{"compound": "Al1 As2 In2 Sb1", "space_group": "Cm", "method": "DFT (PBEsol)", "formation enthalpy [eV per atom]": -0.20}
{"compound": "Al1 As1 O1 Zn1", "space_group": "Pca2₁", "method": "DFT (PBEsol)", "formation enthalpy [eV per atom]": -0.98}
{"compound": "3R beta-CuCNS", "method": "DFT (PBEsol)", "formation enthalpy [eV per atom]": 0.16}
{"compound": "SrAl2O4", "space_group": "P21", "observed": "formation enthalpy -554.98 kcal/mol, or -3.438 eV/atom (298 K)", "method": "HSE06 hybrid DFT", "formation enthalpy [eV per atom]": -3.17}